Simulation summary

compound & space group & theory & r2SCAN electronic dielectric constant ε_∞ \\
\hline
Ca2Zn2HfN4 & R-3m & r2SCAN, on the structure from r2SCAN & 7.25 \\
alpha-Li3BN2 & - & r2SCAN, on the structure from r2SCAN & 3.64 \\
Cu2AlBS4 & I-42m & r2SCAN, on the structure from HSE06 & 6.69 \\
Cd(CN)2 & C2/m & r2SCAN, on the structure from r2SCAN & 2.58 \\
Tl2SiCl6 & Fm-3m & r2SCAN, on the structure from r2SCAN & 3.60 \\
AuCl & Cmme & r2SCAN, on the structure from r2SCAN+D4 & 4.87 \\
LiBe(CO3)F & R3 & r2SCAN, on the structure from HSE06 & 2.01 \\
CoNbO4 & C2/m & r2SCAN, on the structure from r2SCAN+U & 6.95 \\